Relaxed structures from a DFT study of Si2Cl6 adsorbed on fluorinated β-Ga2O3(010), with 2.9 terminal F and 8.7 bridging F per nm²

They can include metastable forms and reference structures, such as a clean host or a free molecule. Learned potentials proposed many of the starting structures, and made any amorphous part.

A slab (Cl6F32Ga48O56Si2), relaxed in r2SCAN+rVV10 with the first 48 atoms held:
144
Lattice="11.595 0 0 -2.9132 11.8541 0 0 0 31" pbc="T T F"
F 0.421 1.846 5.002
F 6.207 1.847 5.006
F 2.45 10.017 5.001
F 8.243 10.016 5
F 1.438 5.93 5.186
F 7.235 5.929 5.186
F 4.337 5.929 5.371
F 10.134 5.93 5.371
Ga 0.072 5.023 6.224
Ga 5.868 5.022 6.224
Ga 2.802 6.839 6.224
Ga 8.6 6.838 6.224
F 1.545 0.019 6.572
F 7.342 0.02 6.572
Ga 1.179 1.976 6.566
Ga 6.975 1.976 6.567
O 1.456 3.825 6.609
F 4.438 3.794 6.647
O 7.253 3.825 6.608
F 10.237 3.793 6.646
O 1.418 8.035 6.608
O 7.216 8.034 6.609
F -1.565 8.067 6.646
F 4.232 8.066 6.645
Ga 1.692 9.885 6.566
Ga 7.489 9.884 6.566
F 1.327 11.842 6.574
F 7.125 11.844 6.573
O 0.003 5.939 7.832
O 2.871 5.923 7.832
O 5.801 5.938 7.832
O 8.669 5.922 7.832
O 2.711 2.022 7.922
O 8.508 2.022 7.923
Ga 2.882 4.02 7.894
Ga 8.68 4.019 7.893
Ga -0.009 7.841 7.893
Ga 5.79 7.84 7.894
O 0.161 9.838 7.921
O 5.959 9.839 7.92
Ga 4.268 1.071 8.055
Ga 10.066 1.071 8.054
O 0.104 1.823 8.086
O 5.9 1.823 8.087
O 2.77 10.037 8.085
O 8.567 10.038 8.085
Ga -1.396 10.79 8.053
Ga 4.402 10.79 8.053
Ga -0.042 4.849 9.321
Ga 5.765 4.845 9.317
Ga 2.907 7.012 9.323
Ga 8.706 7.017 9.313
O 4.155 3.973 9.376
O 9.955 3.957 9.372
O -1.283 7.894 9.373
O 4.513 7.891 9.377
O 7.332 3.837 9.47
O 1.536 3.855 9.468
O 1.339 8.017 9.468
O 7.131 8.014 9.468
O 4.262 0.063 9.587
O 10.061 0.058 9.584
Ga 7.14 1.842 9.567
Ga 1.342 1.859 9.559
Ga 1.541 10.008 9.566
Ga 7.327 10.003 9.561
O -1.393 11.802 9.586
O 4.404 11.784 9.608
O 8.614 5.973 10.838
Ga 2.972 4.09 10.886
Ga 8.778 4.058 10.89
O 0.068 5.877 10.857
O 5.864 5.865 10.86
O 2.817 6.008 10.875
Ga -0.099 7.79 10.885
Ga 5.681 7.782 10.891
O 2.783 2.092 10.981
O 8.584 2.07 10.991
O 0.083 9.78 10.981
O 5.877 9.776 10.997
Ga 4.354 1.089 11.126
Ga 10.162 1.081 11.123
O 5.978 1.935 11.09
O 0.165 1.971 11.074
O 2.705 9.901 11.09
O 8.5 9.902 11.076
Ga -1.49 10.782 11.128
Ga 4.307 10.789 11.184
O 4.206 4.11 12.357
O 10.019 4.127 12.367
Ga 5.85 4.824 12.372
Ga 0.056 4.878 12.396
Ga 2.838 7.029 12.409
Ga 8.643 6.976 12.364
O -1.338 7.748 12.358
O 4.496 7.724 12.42
O 1.607 3.921 12.526
O 7.414 3.903 12.519
O 7.092 7.933 12.478
O 1.262 7.954 12.532
O 1.445 0.018 12.617
O 4.29 0.011 12.615
Ga 1.438 1.92 12.554
Ga 7.234 1.877 12.592
Ga 1.415 9.964 12.562
Ga 7.218 9.957 12.554
O 7.207 11.851 12.614
O 4.336 11.824 12.723
O 8.671 2.116 13.845
F -0.116 2.155 13.806
F 5.663 2.191 13.767
F 2.93 9.725 13.806
F 8.767 9.718 13.799
O -0.015 9.757 13.843
O 2.845 2.131 13.858
Ga 3.132 3.974 13.877
Ga 8.935 3.957 13.877
F 2.765 5.928 13.881
F 5.816 5.891 13.883
F 8.556 5.917 13.857
F 0.079 5.95 13.886
Ga 5.707 7.846 13.868
Ga -0.274 7.912 13.882
O 5.801 9.704 13.86
Ga 4.221 0.936 14.223
Ga 10.062 0.919 14.218
Ga -1.402 10.954 14.227
Ga 4.399 10.874 14.365
F -0.001 0.008 15.077
F 5.661 0.101 15.087
F 2.833 0.017 15.265
F 8.773 0.017 15.26
F 3.886 4.138 15.447
F 4.419 7.719 15.362
F -1.054 7.769 15.44
F 9.649 4.128 15.461
Cl 7.023 7.652 15.894
Cl 4.055 10.04 16.651
Si 5.104 8.113 16.932
Cl 4.041 6.631 17.837
Cl 7.467 10.537 18.161
Si 6.3 8.974 18.765
Cl 7.487 7.511 19.532
Cl 4.999 9.62 20.192

A slab (Cl6F32Ga48O56Si2), relaxed in r2SCAN+rVV10 with the first 48 atoms held:
144
Lattice="11.595 0 0 -2.9132 11.8541 0 0 0 31" pbc="T T F"
F 0.421 1.846 5.002
F 6.207 1.847 5.006
F 2.45 10.017 5.001
F 8.243 10.016 5
F 1.438 5.93 5.186
F 7.235 5.929 5.186
F 4.337 5.929 5.371
F 10.134 5.93 5.371
Ga 0.072 5.023 6.224
Ga 5.868 5.022 6.224
Ga 2.802 6.839 6.224
Ga 8.6 6.838 6.224
F 1.545 0.019 6.572
F 7.342 0.02 6.572
Ga 1.179 1.976 6.566
Ga 6.975 1.976 6.567
O 1.456 3.825 6.609
F 4.438 3.794 6.647
O 7.253 3.825 6.608
F 10.237 3.793 6.646
O 1.418 8.035 6.608
O 7.216 8.034 6.609
F -1.565 8.067 6.646
F 4.232 8.066 6.645
Ga 1.692 9.885 6.566
Ga 7.489 9.884 6.566
F 1.327 11.842 6.574
F 7.125 11.844 6.573
O 0.003 5.939 7.832
O 2.871 5.923 7.832
O 5.801 5.938 7.832
O 8.669 5.922 7.832
O 2.711 2.022 7.922
O 8.508 2.022 7.923
Ga 2.882 4.02 7.894
Ga 8.68 4.019 7.893
Ga -0.009 7.841 7.893
Ga 5.79 7.84 7.894
O 0.161 9.838 7.921
O 5.959 9.839 7.92
Ga 4.268 1.071 8.055
Ga 10.066 1.071 8.054
O 0.104 1.823 8.086
O 5.9 1.823 8.087
O 2.77 10.037 8.085
O 8.567 10.038 8.085
Ga -1.396 10.79 8.053
Ga 4.402 10.79 8.053
Ga 5.763 4.848 9.319
Ga -0.034 4.851 9.324
Ga 2.913 7.011 9.322
Ga 8.703 7.013 9.32
O 4.158 3.969 9.375
O 9.956 3.971 9.372
O -1.283 7.888 9.377
O 4.515 7.896 9.375
O 1.537 3.846 9.471
O 7.338 3.849 9.47
O 1.336 8.007 9.468
O 7.135 8.019 9.47
O 4.266 0.059 9.588
O 10.066 0.071 9.603
Ga 1.335 1.856 9.565
Ga 7.142 1.858 9.561
Ga 1.532 10.001 9.558
Ga 7.33 10.013 9.566
O -1.389 11.799 9.585
O 4.408 11.801 9.584
Ga 2.981 4.072 10.89
Ga 8.787 4.077 10.888
O 0.065 5.859 10.873
O 5.857 5.877 10.855
O 2.811 5.985 10.861
O 8.603 5.994 10.863
Ga -0.106 7.773 10.89
Ga 5.691 7.794 10.893
O 2.791 2.084 10.982
O 8.59 2.081 10.99
O 0.087 9.768 10.978
O 5.886 9.786 10.987
Ga 4.365 1.085 11.126
O 0.17 1.959 11.09
O 5.969 1.965 11.077
O 2.709 9.895 11.072
O 8.497 9.915 11.087
Ga -1.482 10.774 11.124
Ga 4.311 10.779 11.123
Ga 10.161 1.074 11.169
O 4.213 4.112 12.372
O 9.99 4.122 12.378
Ga 0.039 4.84 12.41
Ga 5.841 4.864 12.382
Ga 2.823 6.988 12.396
Ga 8.617 7.012 12.39
O -1.335 7.734 12.378
O 4.45 7.748 12.37
O 1.61 3.906 12.539
O 7.395 3.913 12.513
O 1.274 7.951 12.521
O 7.058 7.954 12.525
Ga 1.436 9.948 12.547
O 1.484 0.002 12.613
O 7.259 0.012 12.613
Ga 1.455 1.902 12.562
Ga 7.253 1.91 12.553
Ga 7.234 9.97 12.581
O 1.427 11.847 12.614
O 10.134 0.022 12.693
F -0.067 2.129 13.826
O 2.884 2.102 13.844
F 5.692 2.143 13.804
O 0.019 9.745 13.834
F 2.988 9.714 13.81
O 5.798 9.747 13.84
F 8.802 9.674 13.785
O 8.672 2.127 13.855
Ga 3.129 3.954 13.887
Ga 8.862 3.977 13.887
F 2.801 5.922 13.887
F 5.878 5.941 13.863
F 8.569 5.938 13.887
F 0.133 5.951 13.865
Ga -0.229 7.895 13.875
Ga 5.539 7.902 13.88
Ga 4.267 0.904 14.223
Ga -1.36 10.932 14.216
Ga 4.412 10.944 14.214
Ga 10.072 0.965 14.325
F 5.791 0.005 15.077
F -2.835 11.778 15.075
F 10.016 4.22 15.242
F 0.018 11.844 15.264
F 5.727 11.837 15.263
F 3.845 4.096 15.477
F 4.87 7.747 15.486
F -0.856 7.759 15.5
Cl 7.139 3.94 15.955
Cl 10.329 1.733 16.83
Cl 0.545 4.639 17.039
Cl 8.498 6.724 17.177
Si 8.337 4.739 17.466
Si 10.443 3.691 17.596
Cl 7.296 4.349 19.163
Cl 10.689 3.286 19.591

A slab (Cl6F32Ga48O56Si2), relaxed in r2SCAN+rVV10 with the first 48 atoms held:
144
Lattice="11.595 0 0 -2.9132 11.8541 0 0 0 31" pbc="T T F"
F 0.421 1.846 5.002
F 6.207 1.847 5.006
F 2.45 10.017 5.001
F 8.243 10.016 5
F 1.438 5.93 5.186
F 7.235 5.929 5.186
F 4.337 5.929 5.371
F 10.134 5.93 5.371
Ga 0.072 5.023 6.224
Ga 5.868 5.022 6.224
Ga 2.802 6.839 6.224
Ga 8.6 6.838 6.224
F 1.545 0.019 6.572
F 7.342 0.02 6.572
Ga 1.179 1.976 6.566
Ga 6.975 1.976 6.567
O 1.456 3.825 6.609
F 4.438 3.794 6.647
O 7.253 3.825 6.608
F 10.237 3.793 6.646
O 1.418 8.035 6.608
O 7.216 8.034 6.609
F -1.565 8.067 6.646
F 4.232 8.066 6.645
Ga 1.692 9.885 6.566
Ga 7.489 9.884 6.566
F 1.327 11.842 6.574
F 7.125 11.844 6.573
O 0.003 5.939 7.832
O 2.871 5.923 7.832
O 5.801 5.938 7.832
O 8.669 5.922 7.832
O 2.711 2.022 7.922
O 8.508 2.022 7.923
Ga 2.882 4.02 7.894
Ga 8.68 4.019 7.893
Ga -0.009 7.841 7.893
Ga 5.79 7.84 7.894
O 0.161 9.838 7.921
O 5.959 9.839 7.92
Ga 4.268 1.071 8.055
Ga 10.066 1.071 8.054
O 0.104 1.823 8.086
O 5.9 1.823 8.087
O 2.77 10.037 8.085
O 8.567 10.038 8.085
Ga -1.396 10.79 8.053
Ga 4.402 10.79 8.053
Ga 5.764 4.846 9.317
Ga -0.04 4.851 9.322
Ga 2.908 7.015 9.318
Ga 8.705 7.015 9.317
O 4.156 3.97 9.372
O 9.954 3.963 9.374
O -1.284 7.892 9.373
O 4.513 7.894 9.374
O 7.332 3.839 9.471
O 1.536 3.853 9.468
O 1.338 8.018 9.47
O 7.131 8.014 9.47
O 4.262 0.062 9.588
O 10.061 0.059 9.584
Ga 7.141 1.844 9.567
Ga 1.341 1.857 9.56
Ga 1.54 10.008 9.567
Ga 7.328 10.003 9.562
O -1.394 11.8 9.587
O 4.404 11.785 9.607
O 8.608 5.979 10.848
Ga 2.974 4.086 10.882
Ga 8.778 4.064 10.892
O 0.07 5.877 10.859
O 5.861 5.869 10.858
O 2.817 6.005 10.865
Ga -0.106 7.79 10.888
Ga 5.682 7.786 10.891
O 2.784 2.087 10.981
O 8.586 2.074 10.99
O 0.081 9.78 10.984
O 5.879 9.779 10.997
Ga 4.357 1.087 11.128
Ga 10.161 1.08 11.123
O 5.979 1.934 11.09
O 0.166 1.967 11.076
O 2.703 9.903 11.092
O 8.498 9.9 11.079
Ga -1.492 10.781 11.13
Ga 4.307 10.79 11.181
O 4.218 4.091 12.343
O 10.018 4.135 12.37
Ga 5.85 4.832 12.371
Ga 0.06 4.874 12.396
Ga 2.83 7.036 12.389
Ga 8.63 6.984 12.378
O -1.345 7.746 12.36
O 4.481 7.741 12.399
O 1.609 3.913 12.521
O 7.413 3.907 12.521
O 7.077 7.936 12.502
O 1.257 7.956 12.533
O 1.451 0.017 12.62
O 4.294 0.01 12.619
Ga 1.444 1.918 12.554
Ga 7.239 1.883 12.589
Ga 1.414 9.963 12.566
Ga 7.215 9.952 12.559
O 7.21 11.85 12.615
O 4.339 11.831 12.715
O 8.675 2.123 13.841
F -0.11 2.158 13.806
F 5.67 2.182 13.777
F 2.771 5.904 13.831
F 2.928 9.738 13.815
F 8.764 9.721 13.804
O 2.852 2.13 13.866
Ga 3.146 3.968 13.865
Ga 8.934 3.965 13.88
F 5.807 5.904 13.876
F 8.539 5.922 13.871
F 0.081 5.951 13.885
Ga -0.28 7.909 13.885
Ga 5.646 7.859 13.881
O 5.793 9.713 13.861
O -0.014 9.753 13.851
Ga 4.232 0.931 14.227
Ga 10.068 0.926 14.213
Ga -1.399 10.953 14.229
Ga 4.4 10.887 14.355
F 0.008 0.012 15.076
F 5.687 0.09 15.095
F 2.85 0.014 15.266
F 8.777 0.028 15.255
F 4.279 7.717 15.27
F 3.946 4.165 15.413
F -1.117 7.763 15.414
F 9.658 4.133 15.46
Cl 6.81 7.66 16.017
Cl 1.65 6.317 16.641
Cl 4.182 10.056 16.696
Si 4.896 8.053 16.974
Si 3.208 6.692 17.898
Cl 4.016 4.965 18.579
Cl 5.852 8.426 18.81
Cl 2.445 7.765 19.451

A slab (Cl6F32Ga48O56Si2), relaxed in r2SCAN+rVV10 with the first 48 atoms held:
144
Lattice="11.595 0 0 -2.9132 11.8541 0 0 0 31" pbc="T T F"
F 0.421 1.846 5.002
F 6.207 1.847 5.006
F 2.45 10.017 5.001
F 8.243 10.016 5
F 1.438 5.93 5.186
F 7.235 5.929 5.186
F 4.337 5.929 5.371
F 10.134 5.93 5.371
Ga 0.072 5.023 6.224
Ga 5.868 5.022 6.224
Ga 2.802 6.839 6.224
Ga 8.6 6.838 6.224
F 1.545 0.019 6.572
F 7.342 0.02 6.572
Ga 1.179 1.976 6.566
Ga 6.975 1.976 6.567
O 1.456 3.825 6.609
F 4.438 3.794 6.647
O 7.253 3.825 6.608
F 10.237 3.793 6.646
O 1.418 8.035 6.608
O 7.216 8.034 6.609
F -1.565 8.067 6.646
F 4.232 8.066 6.645
Ga 1.692 9.885 6.566
Ga 7.489 9.884 6.566
F 1.327 11.842 6.574
F 7.125 11.844 6.573
O 0.003 5.939 7.832
O 2.871 5.923 7.832
O 5.801 5.938 7.832
O 8.669 5.922 7.832
O 2.711 2.022 7.922
O 8.508 2.022 7.923
Ga 2.882 4.02 7.894
Ga 8.68 4.019 7.893
Ga -0.009 7.841 7.893
Ga 5.79 7.84 7.894
O 0.161 9.838 7.921
O 5.959 9.839 7.92
Ga 4.268 1.071 8.055
Ga 10.066 1.071 8.054
O 0.104 1.823 8.086
O 5.9 1.823 8.087
O 2.77 10.037 8.085
O 8.567 10.038 8.085
Ga -1.396 10.79 8.053
Ga 4.402 10.79 8.053
Ga -0.032 4.846 9.316
Ga 5.76 4.848 9.32
Ga 2.906 7.014 9.317
Ga 8.709 7.012 9.32
O 4.157 3.964 9.377
O 9.956 3.968 9.372
O -1.283 7.896 9.376
O 4.513 7.892 9.372
O 1.539 3.842 9.473
O 7.334 3.849 9.468
O 1.335 8.019 9.472
O 7.135 8.012 9.467
O 4.267 0.067 9.598
O 10.062 0.059 9.584
Ga 1.345 1.851 9.566
Ga 7.135 1.858 9.562
Ga 1.529 10.009 9.566
Ga 7.334 10.003 9.561
O -1.393 11.793 9.597
O 4.407 11.801 9.583
Ga 2.987 4.068 10.896
Ga 8.777 4.079 10.885
O 0.063 5.874 10.852
O 5.861 5.868 10.861
O 2.811 5.986 10.852
O 8.608 5.992 10.861
Ga -0.113 7.792 10.896
Ga 5.692 7.781 10.885
O 2.793 2.071 10.996
O 8.588 2.088 10.977
O 0.081 9.788 10.996
O 5.881 9.773 10.976
Ga 10.161 1.085 11.12
O 0.182 1.945 11.087
O 5.966 1.964 11.086
O 2.693 9.915 11.087
O 8.503 9.896 11.085
Ga 4.308 10.776 11.12
Ga 4.366 1.071 11.157
Ga -1.491 10.788 11.156
O 4.218 4.119 12.385
O 10.014 4.113 12.357
Ga 0.06 4.84 12.367
Ga 5.852 4.862 12.397
Ga 2.815 7.018 12.369
Ga 8.617 6.998 12.397
O -1.344 7.741 12.385
O 4.455 7.747 12.358
O 1.62 3.904 12.511
O 7.413 3.919 12.525
O 7.056 7.941 12.524
O 1.255 7.956 12.511
O 7.273 0.009 12.604
Ga 1.456 1.889 12.582
Ga 7.25 1.912 12.551
Ga 7.219 9.948 12.55
Ga 1.419 9.971 12.582
O 7.197 11.85 12.604
O 4.335 0.022 12.681
O -1.461 11.837 12.68
O 8.66 2.122 13.841
F -0.117 2.178 13.78
F 5.724 2.165 13.834
F 0.11 5.901 13.849
F 2.992 9.681 13.78
O 5.81 9.738 13.841
F 8.744 9.694 13.832
O 2.875 2.131 13.866
Ga 3.099 3.988 13.879
Ga 8.943 3.967 13.877
F 5.884 5.938 13.887
F 8.585 5.923 13.887
F 2.766 5.957 13.851
Ga -0.223 7.87 13.879
Ga 5.526 7.893 13.877
O -0.002 9.727 13.865
Ga 10.037 0.929 14.203
Ga 4.433 10.931 14.203
Ga 4.289 0.973 14.298
Ga -1.415 10.886 14.297
F 11.499 0.059 15.045
F 2.971 11.801 15.044
F 2.893 0.002 15.259
F 8.691 0.003 15.251
F 9.666 4.085 15.464
F 3.702 4.239 15.497
F -0.819 7.615 15.499
F 4.801 7.776 15.463
Cl 4.648 1.791 16.797
Cl -1.773 10.055 16.788
Cl 1.333 2.077 17.2
Cl 1.548 9.747 17.151
Si 2.994 1.157 17.884
Si -0.104 10.658 17.867
Cl 3.388 1.742 19.785
Cl -0.477 10.037 19.761
